Calculated properties

Q: What does PBE+U give for monoclinic Cr₃As₂O₈ (P2₁/c, #14)?
A: The length of lattice vector a is 6.426 angstrom, the lattice parameter b is 5.114 angstrom, the c is 10.83 angstrom and the lattice parameter β (conventional cell) is 92.20 deg.

Task: estimate the PW91 result for NbSiC2 (P3m1).
Answer: density of states within about 0.4 eV of the Fermi energy 0.312 states/eV per atom